First-principles data

[r2SCAN+rVV10] diamond(100)-(2×1), with one H on each dimer atom, after replacing 7.9 H per nm² by Cl, cell area 1.01 nm²: mean Bader charge (added Cl bonded to 1 C) = -0.26 e, mean Cl-C bond length (added Cl bonded to 1 C) = 1.789 Å